crystal & space group & case & method & result & lab value \\
\hline
InGa2P2Sb & No. 44 & uniaxial [010] strain of -2.25% & DFT (PBEsol) & calculated smallest direct gap 0.177 eV & - \\
Al3NAs2 & No. 119 & (001) in-plane biaxial strain of +4.5%, no out-of-plane cell relaxation & TASK & calculated smallest direct gap 1.519 eV & - \\
ordered AuAlSe0.5S1.5 & No. 5 & in the Ag2Al2SeS3 lattice & HLE17 & calculated smallest direct gap 2.613 eV & - \\
YO2 & No. 71 & - & hybrid DFT (HSE06) & calculated smallest direct gap 5.183 eV & - \\
ordered Si0.5Ge0.5 & No. 156 & (0001) plane strained biaxially by +4.5% & hybrid DFT (HSE06) & calculated smallest direct gap 0.354 eV; strain-induced change in total energy 51.98 meV per atom; ⟨σ∥⟩ (tension positive) 7.981 GPa & - \\
ordered Cd0.5Zn0.5O & No. 115 & - & r²SCAN+rVV10 & calculated smallest direct gap 0.316 eV & - \\
AlP & No. 136 & +3% [001] uniaxial strain, lateral dimensions fixed & evGW@r²SCAN & calculated smallest direct gap 2.519 eV & unstrained AlP (zincblende, F-43m): smallest direct gap = 3.63 eV (4 K, optical) \\
Sc2Se3 & Pnma & +1.5% biaxial strain in the (001) plane & PBE0+SOC & calculated smallest direct gap 1.513 eV; strain-induced change in total energy 4.137 meV per atom; ⟨σ∥⟩ (tension positive) 2.045 GPa & unstrained Sc2Se3 (Fddd): band gap = 2.13 eV \\
HfMo2O8 & No. 164 & (0001) plane strained biaxially by -2.4% & DD-RSH-CAM & calculated smallest direct gap 6.597 eV & - \\
ordered Cd0.6Mg0.4S & No. 119 & - & mBEEF & calculated smallest direct gap 2.687 eV & - \\
Au2ZnSiTe4 & No. 121 & - & r²SCANh & calculated smallest direct gap 0.327 eV & - \\
NaAlBiH & No. 186 & - & DD-PBE0 & calculated smallest direct gap 1.431 eV & - \\